Calculated properties

* Hf-doped wurtzite AlN with Hf on 6.25% of cation sites and charge-compensating vacancies on 2.08% of cation sites, (0001)-oriented film at -2% biaxial strain, single Al44Hf3N48 special quasirandom structure: LDA (remark: the same calculation in r2SCAN+rVV10 missed its lab check) ε∞ perpendicular to c 4.67, high-frequency relative permittivity ε∞ along c 4.93
* the gas-phase reaction BBr3(py) → BBr3 + pyridine, py: pyridine: ωB97M(2)//PBE0-D3(BJ) (remark: this method missed its lab check) bond-breaking enthalpy at 298 K 126.3 kJ mol⁻¹
* zinc oxide, zinc-site silver (AgZn), N↑ − N↓ equivalent to 1 μB at q = 0 and 0 μB at q = -1: HISS (remark: such values missed their lab check) vertical transition energy for radiative electron capture, initial charge state 0 1.03 eV, vertical defect-to-conduction-band transition energy, initial charge -1 2.81 eV, vertical PL energy, valence band hole captured by the defect at q = -1 0.65 eV, vertical excitation energy from the VBM to the defect level, initial charge state 0 2.43 eV
* silicon, germanium–vacancy defect pair (GeSi–VSi), ground-state configuration in each charge state: HSE (remark: the spin is unsure) relaxation volume in charge state 0 -20.4 Å³, minimum dE_f/dε over defect orientations for biaxial tensile strain in the (001) plane, charge state 0 38 meV/%, upper bound over defect orientations of the formation energy change per unit tensile biaxial strain in the (001) plane, defect charge 0 396 meV/%, lowest slope of formation energy vs. tensile strain among defect orientations, uniaxial stress along [110], charge 0 16 meV/%, maximum ∂E_form/∂ε over orientations, uniaxial tension along [110] with lateral relaxation, charge state 0 187 meV/%
* hydroxylated bixbyite In2O3(111), with 3.4 bridging OH per nm², reaction O-H* + Sn(NMe2)4 → O-Sn(NMe2)3* + HNMe2 (first ligand exchange), 1.78 nm² cell: RPBE//r²SCAN+rVV10 (remark: r2SCAN+rVV10 missed its lab check on barriers; a barrierless path may exist) ΔE‡ (from the adsorbed state) 0.13 eV, ΔE‡ measured from the infinitely separated reactants 1.17 eV, reverse barrier from the adsorbed products 0.59 eV, overall kinetic barrier for reaction and desorption (largest cumulative climb between any state and a later one) 1.17 eV
* H atom transfer from adsorbed CH3CCH to the Si-terminated NbSi2(10-12) surface, leaving CH3CC*: rev-vdW-DF2 d(C–H) at the transition state for the bond being cleaved 1.48 angstrom, imaginary frequency of the transition state (magnitude, rigid slab) 950 cm⁻¹, net charge on the adsorbate at the saddle point (Bader partitioning) -1.99 e, ΔZPE‡ (forward) -0.16 eV
* CaNi2Ge2 (space group I4/mmm): GGA-PBEsol (remark: not checked against measurements) electron-phonon coupling parameter 0.410, λtr along the a axis 0.486, λtr,c 0.388, Allen-Dynes logarithmic average phonon frequency 12.8 meV
* scandium trialuminide (space group Pm-3m), scandium-site zinc (ZnSc): RPBE on r²SCAN geometries (remark: not checked against measurements) heat of solution of zinc (references: bulk Zn and bulk Sc) 2.50 eV